First-principles data

| Compound | Symmetry | System | Theory | Vacuum work function [eV] |
|---|---|---|---|---|
| Mn3Ga2Al | Cmmm | (100) surface, 3.8 Å film | r2SCAN | 4.28 |